When an ordered monolayer of the thiol C11H24S (R-SH → RS* + ½ H2, R = undecyl) on adsorbate-free Co(0001) surface (5.44 molecules/nm², 2 per cell) is calculated with rev-vdW-DF2 (remark: this kind of calculation missed its lab check; such tilts were far too large), the average chain tilt angle with respect to the surface normal is 23.5 °.

When gaseous PH2(SH) (name: (sulfanyl)phosphine) is calculated with ωB97M-V without VV10//ωB97X-D3(BJ) (remark: not checked against measurements), the static isotropic electronic polarizability α_iso is 7.53 Å^3.

When CH3CH(CH2)CH3 transfer from Al(CH3CH(CH2)CH3)3Br* to the Al-terminated Al3Ta(110) surface to give Al(CH3CH(CH2)CH3)2Br* and CH3CH(CH2)CH3* is calculated with harmonic transition-state theory on RPBE//rev-vdW-DF2 (remark: only an estimate, as no saddle converged), the lg(k_fwd/s⁻¹) at 200 °C is 6.6, the lg(k_fwd/s⁻¹) at 300 °C is 7.7, the lg(k_fwd/s⁻¹) at 400 °C is 8.4 and the lg(k_rev/s⁻¹) at 300 °C, site-normalised, unit coverages is 5.8.

When L12 NbZn3 (Fuchs–Sondheimer p = 0, no grain-boundary scattering, averaged over orientations) is calculated with r2SCAN+SOC + a Boltzmann size-effect model (remark: not checked against measurements; its bulk resistivity comes from a calculation that missed its lab check), the electrical resistivity as a 5 nm thin film at 295 K is 25.6 μΩ cm, the electrical resistivity as a 10 nm thin film at 295 K is 18.8 μΩ cm, the electrical resistivity as a 20 nm thin film at 295 K is 15.1 μΩ cm and the electrical resistivity as a 50 nm thin film at 295 K is 12.9 μΩ cm.

When an isolated neutral Mn–Br atom pair (lowest-energy state found, μ > 0 for Br(δ+) polarity) is calculated with scalar-relativistic r2SCAN, the dipole moment with the atoms 0.6 Å apart is 2.73 D, the dipole moment with the atoms 0.7 Å apart is 1.82 D, the dipole moment with the atoms 0.8 Å apart is -0.14 D, the dipole moment with the atoms 0.9 Å apart is 0.37 D, the dipole moment with the atoms 1 Å apart is 0.14 D and the dipole moment with the atoms 1.1 Å apart is 0.15 D.

We ran HSE06 on the Au_Si defect in β-Si3N4 (charge +1, spin 1, about C1 symmetry, nucleus: Si with 4 N at 1.70 to 1.76 Å, 1.76 Å from the atom with the most spin) (remark: the isotropic part lacks core polarization) and found that its ²⁹Si principal hyperfine coupling constant (smallest in magnitude) is 5.98 MHz, its ²⁹Si A-tensor principal component of second-largest magnitude is 6.71 MHz and its ²⁹Si principal hyperfine coupling constant of largest magnitude is 6.99 MHz.

We ran a mean-field microkinetic model on r2SCAN+rVV10//rev-vdW-DF2 (worse than guessing on published processes) on thermal atomic layer deposition of CoSi from CoH(PF3)4, followed by SiHCl3 and then H2, on the mixed Co/Si-terminated CoSi(100) surface (doses: 10 Pa for 2 s then 100 Pa for 10 s then 100 Pa for 10 s, with 5 s purges) (remark: this model missed its lab check; growth from the precursor alone may be false; the slab's lower magnetic state isn't used; no growth of CoSi; that may be false, as this functional puts deposition too far uphill; not yet steady) and found that its net Co GPC at 100 °C is 0.00 atoms/nm² and its net Si GPC at 100 °C is 0.031 atoms/nm².

We ran B2GP-PLYP-D3(BJ)//ωB97X-D3(BJ) on the reaction Fe(CO)2(NO)2(g) + e⁻ → Fe(CO)2(NO)⁺(g) + NO⁻(g) + e⁻ (remark: not checked against measurements) and found that its minimum energy thermochemically required for the reaction at 0 K is 8.54 eV.